Simulation summary

Q: What does r²SCAN+rVV10 give for CO adsorbed on β-Si3N4(0001) with 6.0 Cl and 6.0 NH per nm² (coverage 0.67 per nm², intact)?
A: The net Bader charge of the adsorbate is 0.00 e and the vacuum level shift ΔE_vac due to adsorption is -0.02 eV.

Task: estimate the r²SCAN result for an N vacancy with added F near the interface of Si3N4 on the polar faces of GaN (1.5 Å into amorphous Si3N4 from interface 1 (Ga face, (0001), of GaN)) (remark: one site in one model; the glass itself may hold the carrier; the defect moves or rebonds away from this site; the same calculation in HSE06 missed its lab check).
Answer: (+2/0) charge transition level above the VBM of GaN 0.96 eV